We ran r2SCAN+U on orthorhombic PbCdCoO4 (Imma) and found that its m_e* (DOS) is 0.27 m₀, its N_c at room temperature is 3.6e+18 cm^-3, its energy separation to the next conduction band of the same spin is 2.05 eV, its hole effective mass is 2.7 m₀, its m*_DOS,h is 5.3 m₀ and its effective DOS N_v (T = 300 K) is 3e+20 cm^-3.
We ran r2SCAN on RbTcF8 (P4/nmm) and found that its m_e* (DOS) is 18 m₀, its N_c at room temperature is 1.9e+21 cm^-3, its energy separation between the two lowest conduction bands is 0.00 eV, its hole effective mass is 31 m₀, its m*_DOS,h is 23 m₀ and its effective DOS N_v (T = 300 K) is 2.8e+21 cm^-3.
We ran r2SCAN+rVV10 on monoclinic C4H12N4O6 (C2/c) and found that its m_e* (DOS) is 5.0 m₀, its N_c at room temperature is 2.8e+20 cm^-3, its energy separation between the two lowest conduction bands is 0.00 eV, its hole effective mass is 37 m₀, its m*_DOS,h is 20 m₀ and its effective DOS N_v (T = 300 K) is 2.2e+21 cm^-3.
We ran r2SCAN on trigonal TlY(SeO4)2 (P-3m1) and found that its m_e* (DOS) is 0.65 m₀, its N_c at room temperature is 1.3e+19 cm^-3, its energy separation between the two lowest conduction bands is 1.05 eV, its hole effective mass is 12 m₀, its m*_DOS,h is 19 m₀ and its effective DOS N_v (T = 300 K) is 2e+21 cm^-3.
We ran r2SCAN on K2LiBS3 (C2) and found that its m_e* (DOS) is 5.2 m₀, its N_c at room temperature is 3e+20 cm^-3, its energy separation between the two lowest conduction bands is 0.20 eV, its hole effective mass is 3.6 m₀, its m*_DOS,h is 5.1 m₀ and its effective DOS N_v (T = 300 K) is 2.9e+20 cm^-3.
When K3AtBr2 (P-3m1) is calculated with r2SCAN+rVV10, the m_e* (DOS) is 0.34 m₀, the N_c at room temperature is 5e+18 cm^-3, the energy separation between the two lowest conduction bands is 1.35 eV, the hole effective mass is 2.2 m₀, the m*_DOS,h is 4.7 m₀ and the effective DOS N_v (T = 300 K) is 2.5e+20 cm^-3.
We ran r2SCAN+U+rVV10 on rhombohedral Pb2VCl6 (R-3) and found that its m_e* (DOS) is 0.56 m₀, its N_c at room temperature is 1.1e+19 cm^-3, its energy separation to the next conduction band of the same spin is 0.87 eV, its hole effective mass is 10 m₀, its m*_DOS,h is 13 m₀ and its effective DOS N_v (T = 300 K) is 1.2e+21 cm^-3.
We ran r2SCAN+rVV10 on monoclinic Rb2TiCl4F2 (C2/m) and found that its m_e* (DOS) is 5.0 m₀, its N_c at room temperature is 2.8e+20 cm^-3, its energy separation between the two lowest conduction bands is 0.56 eV, its hole effective mass is 1.8 m₀, its m*_DOS,h is 2.6 m₀ and its effective DOS N_v (T = 300 K) is 1.1e+20 cm^-3.
When monoclinic Pb2MnPuO6 (C2/m) is calculated with r2SCAN+U, the m_e* (DOS) is 9.1 m₀, the N_c at room temperature is 6.9e+20 cm^-3, the energy separation to the next conduction band of the same spin is 0.00 eV, the hole effective mass is 12 m₀, the m*_DOS,h is 8.1 m₀ and the effective DOS N_v (T = 300 K) is 5.8e+20 cm^-3.
When monoclinic NaCdMnCl5 (C2/c) is calculated with r2SCAN+U+rVV10, the m_e* (DOS) is 0.50 m₀, the N_c at room temperature is 9e+18 cm^-3, the energy separation to the next conduction band of the same spin is 0.57 eV, the hole effective mass is 6.3 m₀, the m*_DOS,h is 8.1 m₀ and the effective DOS N_v (T = 300 K) is 5.8e+20 cm^-3.
When cubic Tl2Pd2O7 (Fd-3m) is calculated with r2SCAN, the m_e* (DOS) is 0.51 m₀, the N_c at room temperature is 9.2e+18 cm^-3, the energy separation between the two lowest conduction bands is 0.18 eV, the hole effective mass is 1.7 m₀, the m*_DOS,h is 4.1 m₀ and the effective DOS N_v (T = 300 K) is 2.1e+20 cm^-3.
When SrPtH3 (C2/c) is calculated with r2SCAN, the m_e* (DOS) is 0.43 m₀, the N_c at room temperature is 7e+18 cm^-3, the energy separation between the two lowest conduction bands is 0.30 eV, the hole effective mass is 1.2 m₀, the m*_DOS,h is 3.7 m₀ and the effective DOS N_v (T = 300 K) is 1.8e+20 cm^-3.
We ran r2SCAN on tetragonal LiAgSO4 (I-4) and found that its m_e* (DOS) is 0.62 m₀, its N_c at room temperature is 1.2e+19 cm^-3, its energy separation between the two lowest conduction bands is 4.44 eV, its hole effective mass is 8.4 m₀, its m*_DOS,h is 11 m₀ and its effective DOS N_v (T = 300 K) is 9.5e+20 cm^-3.
When rhombohedral CsBaAu3H6 (R3) is calculated with r2SCAN, the m_e* (DOS) is 0.57 m₀, the N_c at room temperature is 1.1e+19 cm^-3, the energy separation between the two lowest conduction bands is 0.66 eV, the hole effective mass is 5.0 m₀, the m*_DOS,h is 8.8 m₀ and the effective DOS N_v (T = 300 K) is 6.6e+20 cm^-3.
We ran r2SCAN+U+rVV10 on KBaMnCl5 (C2/c) and found that its m_e* (DOS) is 0.30 m₀, its N_c at room temperature is 4.1e+18 cm^-3, its energy separation to the next conduction band of the same spin is 1.10 eV, its energy offset to the CBM of the other spin channel is 0.32 eV, its hole effective mass is 6.7 m₀ and its m*_DOS,h is 3.3 m₀.
When KMnSe2 (P-1) is calculated with r2SCAN+rVV10, the m_e* (DOS) is 4.8 m₀, the N_c at room temperature is 2.6e+20 cm^-3, the energy separation to the next conduction band of the same spin is 0.08 eV, the hole effective mass is 1.9 m₀, the m*_DOS,h is 4.1 m₀ and the effective DOS N_v (T = 300 K) is 2.1e+20 cm^-3.
We ran r2SCAN on Ca2PbZrO6 (R3) and found that its m_e* (DOS) is 1.5 m₀, its N_c at room temperature is 4.7e+19 cm^-3, its energy separation between the two lowest conduction bands is 2.89 eV, its hole effective mass is 4.5 m₀, its m*_DOS,h is 14 m₀ and its effective DOS N_v (T = 300 K) is 1.3e+21 cm^-3.
When tetragonal CaAu2O4 (I41/a) is calculated with r2SCAN, the m_e* (DOS) is 3.3 m₀, the N_c at room temperature is 1.5e+20 cm^-3, the energy separation between the two lowest conduction bands is 0.56 eV, the hole effective mass is 5.6 m₀, the m*_DOS,h is 15 m₀ and the effective DOS N_v (T = 300 K) is 1.5e+21 cm^-3.
When monoclinic Rb2Pt(H2O2)(CN)4 (C2/c) is calculated with r2SCAN, the m_e* (DOS) is 1.9 m₀, the N_c at room temperature is 6.8e+19 cm^-3, the energy separation between the two lowest conduction bands is 2.32 eV, the hole effective mass is 0.57 m₀, the m*_DOS,h is 4.2 m₀ and the effective DOS N_v (T = 300 K) is 2.2e+20 cm^-3.
When orthorhombic BaUSi2O8 (Cmcm) is calculated with r2SCAN, the m_e* (DOS) is 26 m₀, the N_c at room temperature is 3.3e+21 cm^-3, the energy separation between the two lowest conduction bands is 0.00 eV, the hole effective mass is 7.6 m₀, the m*_DOS,h is 10 m₀ and the effective DOS N_v (T = 300 K) is 8.4e+20 cm^-3.
When rhombohedral Na3Tl3CoBr8 (R-3m) is calculated with r2SCAN+U+rVV10, the m_e* (DOS) is 13 m₀, the N_c at room temperature is 1.1e+21 cm^-3, the energy separation to the next conduction band of the same spin is 0.34 eV, the hole effective mass is 0.78 m₀, the m*_DOS,h is 1.1 m₀ and the effective DOS N_v (T = 300 K) is 3e+19 cm^-3.
We ran r2SCAN+rVV10 on rhombohedral Rb8OBr3Cl3 (R-3m) and found that its m_e* (DOS) is 0.52 m₀, its N_c at room temperature is 9.3e+18 cm^-3, its energy separation between the two lowest conduction bands is 1.51 eV, its m*_DOS,h is 40 m₀, its effective DOS N_v (T = 300 K) is 6.3e+21 cm^-3 and its valence-band separation E_v1 − E_v2 is 0.00 eV.
We ran r2SCAN+rVV10 on Y7CoCl12 (R-3) and found that its m_e* (DOS) is 10 m₀, its N_c at room temperature is 8.5e+20 cm^-3, its energy separation between the two lowest conduction bands is 0.08 eV, its hole effective mass is 2.3 m₀, its m*_DOS,h is 6.7 m₀ and its effective DOS N_v (T = 300 K) is 4.3e+20 cm^-3.
We ran r2SCAN+rVV10 on C4H6ON2S2 (P-1) and found that its m_e* (DOS) is 3.1 m₀, its N_c at room temperature is 1.4e+20 cm^-3, its energy separation between the two lowest conduction bands is 0.18 eV, its hole effective mass is 3.5 m₀, its m*_DOS,h is 4.6 m₀ and its effective DOS N_v (T = 300 K) is 2.5e+20 cm^-3.